DFT results

[DFT-PBEsol] Fe9ReGe8 (P-62m), widely separated impurity pair (remark: doubtful): interaction energy of the pair (negative for attraction) = -0.204 eV
[PET-OMat-S (machine-learned potential)] Nb2Sb12Te21 (P1), dopants close together (remark: doubtful: it includes the strain energy of another functional's geometry): interaction energy of the pair (negative for attraction) = 0.105 eV
[DFT-PBEsol] Sc4ZnPt7 (Imm2), dopant pair: middle (remark: doubtful): interaction energy of the pair (negative for attraction) = 0.505 eV
[CHGNet 0.3.0 (machine-learned potential)] Ga5SiP2As3Sb (Cm), widely separated impurity pair: interaction energy of the pair (negative for attraction) = 0.096 eV
[DFT (LDA)] Mg10NiRh7Bi2 (I4/mmm), widely separated impurity pair (remark: doubtful: it includes the strain energy of another functional's geometry): interaction energy of the pair (negative for attraction) = 0.005 eV
[DFT-PBEsol] Fr6Ga8Sn (Cm), dopant pair: middle: interaction energy of the pair (negative for attraction) = 0.065 eV
[r2SCAN+rVV10] Hg3Zn5FeSe9 (Cm), close pair (remark: doubtful: the cells may differ in a second way, such as a distortion that only some of them made, so their differences needn't come from the stated change): interaction energy of the pair (negative for attraction) = -0.180 eV
[DFT (r2SCAN)] La3Ni3Au3Sn5Sb (P2), far pair (remark: doubtful: the reference from which the result counts may be unsound): interaction energy of the pair (negative for attraction) = 0.022 eV
[DFT-PBEsol] Cu4Zn2Sn2CSe7 (Cm), dopant pair: middle: interaction energy of the pair (negative for attraction) = 0.088 eV
[CHGNet 0.3.0+D3(BJ) (machine-learned potential)] Rh6Sn6SbS5 (P1), widely separated impurity pair: interaction energy of the pair (negative for attraction) = -0.030 eV
[DFT-PBEsol] La3Y6In9Bi2Te16 (P1), dopant pair: middle (remark: doubtful): interaction energy of the pair (negative for attraction) = 0.168 eV
[rVV10] Ge14Sb2Se19 (P1), dopant pair: middle (remark: doubtful: the cells may differ in a second way, such as a distortion that only some of them made, so their differences needn't come from the stated change): interaction energy of the pair (negative for attraction) = -0.238 eV
[SevenNet-0 (machine-learned potential)] Zn8CdSe9 (P1), widely separated impurity pair: interaction energy of the pair (negative for attraction) = -0.011 eV
[hybrid DFT (HSE06)] Ca2La2Ag8Si7Ge (Cm), middle pair (remark: doubtful: it includes the strain energy of another functional's geometry): interaction energy of the pair (negative for attraction) = 0.000 eV
[DFT (r2SCAN)] Mn7FeAl8 (Fd-3m), widely separated impurity pair (remark: doubtful): interaction energy of the pair (negative for attraction) = -0.009 eV
[SevenNet-0 (machine-learned potential)] Zr9Si15Ge2C22 (P3), close pair (remark: doubtful: the cells may differ in a second way, such as a distortion that only some of them made, so their differences needn't come from the stated change): interaction energy of the pair (negative for attraction) = 0.994 eV
[DFT (r2SCAN)] Pd9PtAl4 (P1), dopant pair: middle (remark: doubtful: the reference from which the result counts may be unsound): interaction energy of the pair (negative for attraction) = -0.005 eV
[r2SCAN+SOC] ScTi7In2C4P2 (Aem2), widely separated impurity pair (remark: doubtful: it includes the strain energy of another functional's geometry): interaction energy of the pair (negative for attraction) = -0.039 eV
[HISS] Mg9La16Y2 (Cm), widely separated impurity pair (remark: doubtful: it includes the strain energy of another functional's geometry): interaction energy of the pair (negative for attraction) = -0.047 eV
[OFR2] Mg7AgSi4 (Cm), dopant pair: middle (remark: doubtful: it includes the strain energy of another functional's geometry): interaction energy of the pair (negative for attraction) = 0.557 eV
[DFT (r2SCAN)] Ti7FeIn4N4 (P-3m1), dopant pair: middle (remark: doubtful: the cell, or its vacuum, may be too small for this result): interaction energy of the pair (negative for attraction) = -0.072 eV
[r2SCAN+rVV10] Y4IrSi7 (P-6m2), dopant pair: middle (remark: doubtful: it includes the strain energy of another functional's geometry): interaction energy of the pair (negative for attraction) = 0.890 eV
[hybrid DFT (HSE06)] Mg4Pd9AuP4 (Cm), dopants close together (remark: doubtful: it includes the strain energy of another functional's geometry): interaction energy of the pair (negative for attraction) = 0.764 eV
[HISS] Sc10TaGe5 (Amm2), middle pair (remark: doubtful: it includes the strain energy of another functional's geometry): interaction energy of the pair (negative for attraction) = -0.009 eV